Simulation summary

Within r²SCAN with half a core hole, an O atom (neighbours Ga at 1.85 Å (which has 4 O), Zn at 1.99 Å (4 O), In at 2.07 Å (5 O)) in low-density amorphous structure of InGaZnO₄ at 4.75 grams per cubic centimetre (melt-quench model no. 4, without defects, 1 eV smearing, energy calibration from the experimental ZnO peak position) (remark: such values missed their lab check; a learned potential made the glass) is found to have an O K-edge onset energy (σ = 0.25 Mb) of 531.71 eV, an O K-edge XAS intensity-weighted average energy (IWAE, 528–548 eV) of 539.00 eV, a position of the 1st of 3 absorption peaks at the O K edge of 533.3 eV, an energy position of oxygen K-edge XANES peak 2 of 3 of 536.1 eV and an O K-edge XAS peak energy E_peak (3rd of 3) of 539.4 eV.